gaseous TeO2F2⁺, doublet, cation of: difluorodioxotellurium / ωB97X-D3(BJ) / Hirshfeld partial charge on tellurium: 1.22 e / least positive Hirshfeld charge at a single O center: -0.17 e / highest Hirshfeld charge on any O atom: 0.05 e / Hirshfeld charge q(F) per atom: -0.05 e / Hirshfeld atomic spin population of tellurium: 0.04 / lowest Hirshfeld spin population on a single O atom: 0.01
O interstitial in 4:1:1 (In:Ga:Zn) amorphous In-Ga-Zn oxide, site whose q = 0 relaxed structure is a peroxide, In–O distances 2.15 and 2.37 Å to one O and 2.15, 2.28 and 2.38 Å to its partner / HISS (remark: a learned potential made the glass; not checked against measurements, and a related check on crystals missed; one site in one model) / (2-/0) charge transition level below the CBM: 0.76 eV / (2-/0) charge transition level above the VBM: 2.34 eV
wurtzite AlN with Ca on 12.5% of the cation sites and Hf on 12.5% of the cation sites, stress-free, one quasi-random Al36Ca6Hf6N48 cell / r2SCAN+rVV10 / volume per cation site: 23.31 Å^3 / c/a lattice parameter ratio: 1.558 / u_avg (wurtzite internal parameter): 0.3896
yttrium rhodium silicide Y4Rh9Si5 (space group R-3m, rhombohedral), r2SCAN-relaxed structure / DFT (PBEsol) / G/A (ballistic) across (0001): 0.531 ×10¹⁵ S/m² / G/A (ballistic) across (10-10): 0.285 ×10¹⁵ S/m² / G/A (ballistic) across (11-20): 0.285 ×10¹⁵ S/m² / G/A (ballistic) across (10-11): 0.290 ×10¹⁵ S/m²
CH3C(O)CCHC(CCH)CH(CH)CH2(ads) → CH3C(O)CCHC(CCH)CH(C)CH2(ads) + H(ads) on the Ru(10-15) surface / harmonic transition-state theory on rev-vdW-DF2 (remark: this method missed its lab check on barriers) / log10 of the forward rate coefficient in s⁻¹ at 200 °C: 9.9 / log10 of the forward rate coefficient in s⁻¹ at 300 °C: 10.6 / log10 of the forward rate coefficient in s⁻¹ at 400 °C: 11.0 / log₁₀(k_−1/s⁻¹), reverse step, per site with θ = 1 for each reacting adsorbate, T = 300 °C: 8.0
cobalt disilicide (CoSi2) (space group Fm-3m, cubic), lithium replacing silicon (LiSi), rich conditions defined by equilibrium with the elemental solids or by vacancy formation energies falling to zero, other intermetallic or compound phases disregarded / optB86b-vdW on r2SCAN geometries (remark: not checked against measurements) / dissolution energy of Li from bulk Li (Co-rich): 0.65 eV / dissolution energy of Li from bulk Li (Si-rich): 1.32 eV
amorphous InGaZnO4 (cooled at 270 K/ps), H atom (neighbours Zn at 1.66 Å (which has 3 O), Ga at 1.72 Å (4 O); nearest O at 2.44 and 2.50 Å) at an O vacancy holding one H (charge -1; as H on metal; the missing O was bonded to 1 In, 1 Ga and 1 Zn; nearest metals Zn at 1.5 Å, Ga at 2.0 Å, In at 2.8 Å, In at 3.2 Å and Ga at 3.3 Å) / HSE06 on r2SCAN geometries (remark: such values missed their lab check, which had only other elements; a learned potential made the glass; it may ionize in a larger cell; metals trap two of the electrons, and in HSE06 such forms are almost never as stable as charge +1) / ²H quadrupolar coupling constant (C_Q): 0.088 MHz / asymmetry parameter of the nuclear quadrupole interaction: 0.12
HfO2, tetragonal, S.G. P42/nmc, cation sites 12.5% Y and 12.5% Nb, fully relaxed, single Hf24Y4Nb4O64 SQS / r2SCAN+rVV10 (remark: the tetragonal cell is distorted, and is tetragonal only on average) / average transverse effective charge Z*_T of Y: 4.02 e / average transverse effective charge Z*_T of Hf: 5.30 e / average transverse effective charge Z*_T of Nb: 5.93 e / average transverse effective charge Z*_T of O: -2.61 e
[Y(C4H4O6)(H2O)5]⁺(aq), dodecahedral, singlet, ligand bound by 1 alcohol OH and 2 carboxyl O, protonated at alcohol O and coordinated alcohol O; ligand, in any protonation state: L-tartrate / B3LYP-D4/C-PCM with no outer waters / highest normal-mode frequency (harmonic): 3837 cm^-1
amorphous oxide with a metal composition of In:Ga:Zn = 2:2:1, 98 O atoms, quenched sample no. 4, free of defects / HSE06 on r2SCAN geometries (remark: such values missed their lab check; a learned potential made the glass) / mean absolute ¹⁷O quadrupolar coupling constant C_Q over all sites: 4.23 MHz / average magnitude of C_Q(¹⁷O) for the 61 O atoms bonded to 3 metals: 5.02 MHz / average magnitude of C_Q(¹⁷O) for the 37 O atoms bonded to 4 metals: 2.94 MHz
180° DW on (110) in tetragonal KNbO3, -3% in-plane biaxial strain, polar axis out of plane / HSE06 on r2SCAN+rVV10 geometries (remark: not checked against measurements) / theoretical bandgap (of a single domain, on the supercell's k-mesh): 3.1 eV / theoretical bandgap (with the walls, on the supercell's k-mesh): 3.1 eV / valence band edge relative to the single-domain value: 0.01 eV / CBM shift with respect to the single domain: -0.01 eV
Mo(110) with adsorbed SiCH3 / rev-vdW-DF2 (remark: this method missed its lab check) / formation energy relative to CH4(g), SiH4(g) and H2(g): -1.35 eV